According to r2SCAN+rVV10//rev-vdW-DF2, H atom transfer from adsorbed CH2N to the Al-terminated Al3Ta(110) surface, leaving HCN* (remark: not checked against measurements) has a ΔE of reaction with adsorbates at infinite separation of 1.08 eV.
At the r2SCAN on HSE06 geometries level, interstitial Cr in diamond cubic Si in Fd-3m (charge +1, spin 5/2, about Td symmetry, nucleus: Cr with 10 Si at 2.47 to 2.76 Å, part of the defect and with the most spin) (remark: not checked against measurements) shows a ⁵³Cr quadrupolar coupling constant C_Q of 0.00 MHz.
According to HISS, interstitial molecular O2 in amorphous indium zinc oxide (In:Zn = 1:1) (at a site beside a void where it rests at charge 0 as a triplet O2 molecule, with O bonded to In at 2.39 Å, and O bonded to In at 2.64 Å) (remark: a learned potential made the glass; not checked against measurements, and a related check on crystals missed; one site in one model) has a correlation energy U including structural relaxation of 0.23 eV.
According to ωB97M-V//ωB97X-D3(BJ), the gas-phase dissociative ionization e⁻ + GaH(NMe2)2 → GaH(NMe2) + NMe2⁺ + 2 e⁻ (remark: not checked against measurements; a ground state's spin is unsure; the ion is taken intact, though it has a lower isomer) has a 0 K thermochemical threshold energy of 12.00 eV.